Formula  Case  Functional  Mean bond length from Si to the ligand's alcohol O [Å]  Mean silicon–carboxyl oxygen bond length [Å]  Average silicon–hydroxide bond distance [Å]  no. of H-bonds donated to outer H₂O  Number of H-bonds accepted by the solute from the outer waters
[Si(C4H4O6)(OH)3]⁻(aq)  trigonal bipyramidal, singlet, ligand bound by 1 alcohol O and 1 carboxyl O, protonated at alcohol O and carboxyl O; ligand, in any protonation state: L-tartrate  B3LYP-D4/C-PCM with 12 explicit outer waters  1.695  1.934  1.683  5  7